monoclinic CdHgZn2Se2S2 in Pm was studied in MACE-MPA-0+D3(BJ) (machine-learned potential), where its bulk modulus B0 equals 59 GPa.
rhombohedral Ni4AuCuSn2 in R-3m was studied in DFT-r2SCAN, where its ΔHf equals -0.1 eV per atom.
The (001) surface of orthorhombic Pt2Ge3 in Pnma (9.3 Å thin film) was studied in DFT-PBEsol, where its surface energy γ equals 1.4 J m-2.
The (100) surface of tetragonal LaAgCoGe2 in I-4m2 (4.2 Å thin film) was studied in DFT-PBEsol, where its electron work function equals 3.9 eV.
Within HSE06@PBE, a Zn_Cd center (next to 1 Se and 3 Te) in rhombohedral ordered CdSe0.5Te0.5 in R3m (1 out of 14) is found to have a calculated largest gap near EF of 1.107 eV and a calculated highest occupied to lowest unoccupied eigenvalue gap of 1.107 eV.
Within DFT-PBE, triclinic GaBAl10N12 in P1 is found to have an average electron effective mass of 0.32 m_e.
The (11-20) surface of trigonal AlBNP in P3m1 (4.8 Å thin film) was studied in HSE06@PBE, where its calculated band gap Eg equals 2.3 eV.
Within PET-MAD-S 1.6 (machine-learned potential), a neutral S_W center (site 1 of 2) in trigonal SnW2MoS8 in P3m1 (36-atom supercell, referenced to the pure elements) (remark: doubtful: it includes the strain energy of another functional's geometry) is found to have a defect formation enthalpy ΔHf of 5.4 eV.